When ScHfIrAg in F4̄3m is calculated with rSCAN, the E_form is -0.60 eV per atom.